[GGA-PBE] Mn5Si3-type Zr5Si3 (P63/mcm): formation enthalpy = -0.83 eV/atom [expt.: formation enthalpy = -137.6 kcal/mol, or -0.7459 eV/atom (298 K)]
[GGA-PBE] Sr2CaHf2O7 (I4mm, no. 107): formation enthalpy = -3.26 eV/atom
[vdW-DF2] Pb2TiMoO6 (I4/m, no. 87): formation enthalpy = -2.24 eV/atom
[GGA-PBEsol] ordered InP0.5As0.5 (Pm, no. 6): formation enthalpy = -0.19 eV/atom
[MACE-MPA-0 (machine-learned potential)] Zr2CuAuIn (Cmmm): formation enthalpy = -0.37 eV/atom
[SCAN] Cu2AlGaO4 (Imm2, no. 44) (remark: doubtful: it includes the strain energy of another functional's geometry): formation enthalpy = -1.95 eV/atom
[GGA-PBEsol] KInSn2O6 (P4/mmm): formation enthalpy = -1.46 eV/atom
[GGA-PBEsol] TiNbSi4 (F222, no. 22): formation enthalpy = -0.67 eV/atom
[PET-OMAD-S (machine-learned potential)] In2NP (R-3m, no. 166): formation enthalpy = 0.21 eV/atom
[PET-OMAD-S (machine-learned potential)] HfNb7N8 (Cmmm): formation enthalpy = -1.28 eV/atom
[rev-vdW-DF2] MnBN2 (P-6m2, no. 187): formation enthalpy = -0.08 eV/atom
[GGA-PBE] V2GeSn (P3m1): formation enthalpy = 0.39 eV/atom
[DFT-LDA] ZrRe2O8 (P-3m1, no. 164): formation enthalpy = -2.19 eV/atom
[DFT-LDA] MoOS (P4/nmm, no. 129): formation enthalpy = -1.12 eV/atom
[GGA-PBEsol] Nb3AsP2 (Cm, no. 8): formation enthalpy = -0.98 eV/atom
[GGA-PBE] RhPtCu3Al10 (Pm, no. 6) (remark: doubtful: it includes the strain energy of another functional's geometry): formation enthalpy = -0.29 eV/atom
[GGA-PBE] Ga4AlAs3Sb2 (Cm, no. 8): formation enthalpy = -0.27 eV/atom
[GGA-PBEsol] CeYNi6B4 (P6/mmm, no. 191): formation enthalpy = -0.44 eV/atom
[r²SCAN] ThPt2Si2 (I4/mmm, no. 139): formation enthalpy = -1.08 eV/atom
[rSCAN] PbSi2Ge3 (C2221) (remark: doubtful: it includes the strain energy of another functional's geometry): formation enthalpy = 0.14 eV/atom
[GGA-PBEsol] ordered PtAs1.75Sb0.25 (R3, no. 146): formation enthalpy = -0.52 eV/atom
[PET-OMAD-S (machine-learned potential)] InPS4 (I-4, no. 82): formation enthalpy = -0.39 eV/atom
[PET-OMAD-S (machine-learned potential)] Nb4N5 (I4/m, no. 87): formation enthalpy = -1.25 eV/atom
[optB88-vdW] PdAs2 (C2/c, no. 15): formation enthalpy = -0.23 eV/atom